AgIn (P3m1), +0.8% uniaxial strain along [0001] / r²SCAN / average strain perpendicular to the loading direction -0.305 %
Cu2Cd (P6_3/mmc), -2% uniaxial strain along [11-20] / GGA-PBEsol / average strain perpendicular to the loading direction 0.769 %
HfSnS4 (P-3m1), -1% uniaxial strain along [11-20] / PBE+D3(BJ) / average strain perpendicular to the loading direction 0.208 %
alpha-Pt2Si, +1% uniaxial strain along [001] / GGA-PBE / average strain perpendicular to the loading direction -0.296 %
Al2AsSb (P3m1), +2% uniaxial strain along [0001] / GGA-PBE / average strain perpendicular to the loading direction -0.360 %
Ba3SnTi2O9 (P4/mmm), +1.6% uniaxial strain along [001] / GGA-PBE / average strain perpendicular to the loading direction -0.407 %
GaAl2Sb3 (P3m1), +2.4% uniaxial strain along [0001] / GGA-PBE / average strain perpendicular to the loading direction -0.432 %
Ga2Al5P2As5 (R3m), -3% uniaxial strain along [1-100] / GGA-PBE / average strain perpendicular to the loading direction 0.743 %
VTiCN (R3m), +2.4% uniaxial strain along [0001] / r²SCAN / average strain perpendicular to the loading direction -0.480 %
Mg2ZnO3 (P-3m1), +1.6% uniaxial strain along [0001] / r²SCAN / average strain perpendicular to the loading direction -0.298 %
Co2HfGa2 (I4/mmm), +2% uniaxial strain along [001] / GGA-PBEsol / average strain perpendicular to the loading direction -0.787 %
Sc2TeSe (P3m1), -0.75% uniaxial strain along [1-100] / PBE+D3(BJ) / average strain perpendicular to the loading direction 0.195 %
ZrSi3O8 (P3), +0.8% uniaxial strain along [0001] / r²SCAN / average strain perpendicular to the loading direction -0.192 %
PtNi3Al4 (R3), +1% uniaxial strain along [0001] / GGA-PBEsol / average strain perpendicular to the loading direction -0.320 %
Al4P2AsSb (P-42m), -1.2% uniaxial strain along [110] / GGA-PBE / average strain perpendicular to the loading direction 0.294 %
Ba2ZrTiO6 (P4/mmm), +0.75% uniaxial strain along [110] / GGA-PBEsol / average strain perpendicular to the loading direction -0.179 %